Simulation summary

trigonal CuPd<sub>6</sub>AuSn<sub>4</sub> [P-3m1, No. 164] by MACE-MPA-0 (machine-learned potential) -> E<sub>f</sub> -0.41 eV/atom
TiPd4 [I4/m], (110) surface, 8.7 Å film by EAM (force field) -> surface energy per unit area 1.75 J m-2